Within r2SCAN on r2SCAN+rVV10 geometries, a surface O atom (bonded to H and Si, and to Hf of the adsorbate; donating an H bond to O; 0.1 Å above the adsorbate-free surface's top heavy atom; one of 2 alike) beside intact adsorbed HfCl4 on α-quartz SiO2(0001) with 9.7 geminal silanols per nm² (coverage 0.70 per nm²) is found to have a Bader charge on O in the ground state of -1.48 e, a Bader charge on O in the core-hole state, including the charge of the hole of -0.91 e and a range (max − min) of O 1s shifts over like atoms in the initial-state approximation of 0.05 eV.